DFT results

crystal & symmetry & case & theory & remark & result \\
\hline
gas-phase dissociative ionization e⁻ + Mg(OMe)2 → Mg(OMe)⁺ + OCH3 + 2 e⁻ & - & - & ωB97M-V//ωB97X-D3(BJ) & not checked against measurements & thermochemical threshold E$_{th}$(0 K) 11.33 eV \\
tBuCOOH adsorbed on Ru(0001), with a quarter layer of O in hcp hollows (2×2) & - & coverage 0.99 × 10¹⁴ cm⁻², molecular state & vdW-DF2 & - & shortest O-Ru bond length between adsorbate and surface 2.22 Å \\
Cu & Fm-3m & solute Si on the (111) surface, unreconstructed, with the A step (close-packed, with a square microfacet), on the vicinal (557) surface with terraces 12.4 Å wide, one Si per 7.6 Å of step & RPBE on rescaled PBEsol geometries & not checked against measurements; sensitive to the k-mesh; the binding is too near zero to tell its sign & terrace-to-step segregation energy (lowest-energy site on each, positive for enrichment at steps) -0.01 eV; shift in step-edge energy per unit length for terrace-to-step transfer of silicon 1 meV/Å; log10 of the step-to-terrace site occupancy ratio (most stable site of each, dilute Boltzmann estimate at 25 °C) -0.2; log10 of the step-to-terrace site occupancy ratio (most stable site of each, dilute Boltzmann estimate at 200 °C) -0.1; log10 of the step-to-terrace site occupancy ratio (most stable site of each, dilute Boltzmann estimate at 400 °C) -0.1 \\
amorphous phase of In-Ga-Zn-O with 2:1:2 cation stoichiometry & - & In atom (neighbours O at 2.03, 2.04, 2.07 and 2.08 Å; nearest metal Ga at 3.01 Å; 2.4 Å from the defect) at an O vacancy (charge +2; the missing O was bonded to 2 In and 1 Zn; nearest metals In at 2.3 Å, In at 2.4 Å, Zn at 2.8 Å, In at 2.8 Å and In at 3.1 Å) & r²SCAN ΔSCF & not checked against measurements; a learned potential made the glass; without the cell's charged background, about 0.2 eV higher per unit of positive charge & In 3d chemical shift in binding energy, referenced to the average of all In sites in the defect-free film 0.37 eV \\
the reaction Al(CH3CH(CH2)CH3)(N(CH3)2)* → Al(CH3CH(CH2)CH3)* + N(CH3)2* on Al-terminated Al3Ti(110) & - & - & harmonic transition-state theory on r²SCAN+rVV10//rev-vdW-DF2 & the same calculation in rev-vdW-DF2 missed its lab check on barriers & decadic logarithm of the forward rate coefficient in s⁻¹ at 200 °C 3.8; decadic logarithm of the forward rate coefficient in s⁻¹ at 300 °C 5.5; decadic logarithm of the forward rate coefficient in s⁻¹ at 400 °C 6.6; base-10 logarithm of the per-site reverse rate constant in s⁻¹ at 300 °C and unit coverages 7.5 \\
wurtzite GaN & P63mc & Cd on Ga's site, net spin 1 μB at charge 0 and 0 μB at charge -1 & DFT-HSE06 & - & total mass-weighted distortion ΔQ (0/-1) 1.29 amu^½ Å; maximum atomic displacement between charge states 0 and -1 0.06 Å \\
the gas-phase ion-pair formation e⁻ + Fe(C4H6)(CO)3 → Fe(CO)3⁻ + 1,3-C4H6⁺ + e⁻ & - & ligand: butadiene & PBE0-D3(BJ)//ωB97X-D3(BJ) & not checked against measurements; the double hybrid and the other functionals disagree; a ground state's spin is unsure & thermochemical threshold E$_{th}$(0 K) 9.39 eV \\
NiSi(010) (clean surface, Pnma indexing, b = shortest axis) & - & surface Si atom (bonded to 4 Ni and Si, and to P of the adsorbate; 0.1 Å above the adsorbate-free surface's top heavy atom; one of 2 alike) beside reacted PCl3 (split into Cl2P (on Ni and Si) and Cl (on Si)), coverage = 0.89/nm2 & r²SCAN on r²SCAN+rVV10 geometries & the thin slab distorts; the surface is metastable, as it has a lower form; other products may be lower & ground-state Bader charge of Si 0.55 e; Bader atomic charge q(Si) in the core-hole final state, hole charge counted -0.36 e; max–min spread in initial-state Si 2p3/2 chemical shifts among like atoms 0.07 eV \\
stepped Si(001)-(2×1) with rebonded SB steps, H-terminated except at the reaction site & - & reaction SiH3CH3(g) → SiH2CH3* + H* (dissociative adsorption; SiH2CH3 goes to the Ge atom and H to the Si atom) at two neighbouring rebonded atoms at a step's foot (bare Si and bare Ge), 4.73 nm² surface cell & HSE06-D3(BJ)//r²SCAN+rVV10 & not checked against measurements & pre-reaction adsorption energy, negative when bound -0.68 eV; ΔE$_{rxn}$ from the separated reactants to the product -2.49 eV \\
neutral Mg atom interacting with a neutral Tc atom in vacuum & - & pair potential normalized to the Coulomb repulsion of the bare nuclei, lowest electronic state obtained & scalar-relativistic r²SCAN & not checked against measurements & Coulomb screening function at an internuclear distance of 0.2 Å 0.258; Coulomb screening function at an internuclear distance of 0.25 Å 0.198; Coulomb screening function at an internuclear distance of 0.3 Å 0.155; Coulomb screening function at an internuclear distance of 0.35 Å 0.124; Coulomb screening function at an internuclear distance of 0.4 Å 0.102; Coulomb screening function at an internuclear distance of 0.45 Å 0.0842 \\
HfSiO$_4$ (amorphous) & - & reaction Hf-O + NH3 → Hf-NH2 + H-O of one molecule with one Hf-O bond, at one 1.97 Å bond picked for a low transition state and for a low product, with the attacked Hf bonded to 6 O, and the leaving O to 2 Hf at an angle of 107° to the bond, at the transition state & r²SCAN+rVV10 & a learned potential made the glass; other bonds change too; the attacked bond doesn't fully break & atoms-in-molecules (AIM) charge on the Hf undergoing attack 2.65 e; net Bader charge on the departing O -1.28 e; AIM charge on the nitrogen atom from the reactant molecule -1.41 e; transferred-H Bader charge 0.59 e \\
gas-phase ligand-exchange reaction NbF$_5$ + SiH$_3$N(CH$_3$)$_2$ → Nb(N(CH$_3$)$_2$)F$_4$ + SiH$_3$F & - & - & r²SCAN-D4 on a saddle from the learned potential OrbMol-v2 & not checked against measurements; DFT didn't confirm this saddle & relative electronic energy ΔE of the singlet TS (separated reactants as zero) -24.3 kJ/mol \\